PBEsol predicts that a slab cut parallel to the (001) plane of Sr2SbBr (~10 Å slab cut parallel to the {100} planes of the cubic parent structure) has a valence band maximum below the vacuum level of 3.80 eV.